Calculated properties

crystal  space group  functional  result
rhombohedral ScCsS$_2$  R$\bar{3}$m, no. 166  r2SCAN+rVV10  compression modulus 53 GPa
CmZnAsO  P4/nmm  r2SCAN meta-GGA  average Bader charge of Cm 1.98 e; mean Bader effective charge Q$_B$ of Zn 0.51 e; mean Bader effective charge Q$_B$ of As -1.17 e; mean Bader effective charge Q$_B$ of O -1.33 e
monoclinic Hg$_2$P$_3$Cl  C2/c, no. 15  r2SCAN+SOC  magnitude of the valence-band spin splitting 0.00 meV; VB spin-splitting coefficient α 0.00 eV Å; conduction-band spin splitting 0.00 meV; conduction-band spin-splitting coefficient α 0.00 eV Å
C8H24AsInSi2  P-1  r2SCAN+rVV10 shifted to the HSE06 gap  static refractive index n(0) 1.75; electronic dielectric constant 3.05; n(589 nm) 1.79; long-wavelength birefringence 0.019; optical anisotropy Δn (589 nm) 0.021; reciprocal dispersive power 27